DFT results

With r2SCAN meta-GGA, we obtain for ordered Hf$_{1.5}$Zr$_{0.5}$N (Pm, #6) a volume of 16 Å³/atom. Experiment gives MgSnO3 (phase not stated) an optical gap of 3.38 eV (film, direct allowed, spray-deposited from 1:1 Mg:Sn solution, annealed at 500 C, Tauc plot). With r2SCAN+rVV10, we obtain for ilmenite-type MgSnO$_{3}$ (R$\bar{3}$, #148) a calculated bandgap of 3.5 eV. With r2SCAN meta-GGA, we obtain for Ni$_{3}$Ga$_{7}$ (Im$\bar{3}$m, #229) a volume of 15 Å³/atom. Calculations on Tm$_{5}$Ti$_{3}$N$_{8}$ (R$\bar{3}$m, #166) with r2SCAN meta-GGA yield a volume of 12 Å³/atom. Calculations on Sc$_{2}$GeCl$_{2}$ (R$\bar{3}$m, #166) with r2SCAN+D4 yield a compression modulus of 29 GPa. With rev-vdW-DF2, we obtain for CdGa4Sb4Se (Imm2) a volume of 29 Å³/atom. Calculations on CaIn$_{2}$Sb$_{2}$ (P6$_{3}$/mmc, #194) with r2SCAN+rVV10, with independent particles yield an extinction coefficient k of the film at 193 nm of 1.99 and a film refractive index at 193 nm of 0.76. With evGW0, we obtain for MgAl2GeN4 (Pmn21) a calculated bandgap of 5.7 eV. Calculations on wurtzite BeO(10$\bar{1}$0) (P6$_{3}$mc, #186) with r2SCAN meta-GGA yield an IP of 7.3 eV. Calculations on CuAl3As2Se2 (P-4m2) with TASK yield a calculated TASK lowest direct band gap minus fundamental band gap of 0.00 eV. Calculations on DyAgO2 (R-3m) with Boltzmann equation in r2SCAN yield a wave-like tunneling fraction of the lattice thermal conductivity at 300 K from the Boltzmann transport equation with r2SCAN of 0.83 %, a maximum-to-minimum directional phonon thermal conductivity ratio at 300 K from the r²SCAN functional of 1.15, a smallest principal value of the lattice thermal conductivity tensor at 300 K calculated with the r²SCAN functional of 11.39 W/m·K, an average frequency-normalised phonon broadening at 300 K at the r2SCAN level of 2.0 % and an isotropic average of the lattice thermal conductivity tensor at 300 K (Boltzmann transport, r2SCAN meta-GGA) of 11.95 W/m·K. With AMSET without the carriers' screening of phonons (r2SCAN's bands fitted to HSE06's, with spin-orbit coupling), we obtain for Cu2CdSiTe2S2 (C2) a ratio of POP to total scattering rate for holes in the pristine crystal at T = 600 K of 96 %, a thermoelectric power factor (PF) anisotropy ratio, best/worst axis, with hole doping optimized for the best axis (AMSET, T = 600 K) of 2.0, a p-type PF_max (AMSET, best axis, 600 K) of 24.2 μW/(cm K²), a p-type conductivity at p = 10¹⁹ cm⁻³ and 600 K (AMSET) of 59 S/cm and an AMSET-calculated mobility at 600 K for a hole concentration of 10¹⁹ cm⁻³ of 37 cm²/(V s).